Simulation summary

crystal, case, theory, result
α-MoB2(11-20), d_slab = 6.0 Å, r²SCAN, surface energy 2.2 J m-2
IrTaTe4, "Nb_Ta center in a sheet, x_Nb = 25%", r²SCAN, IP 4.6 eV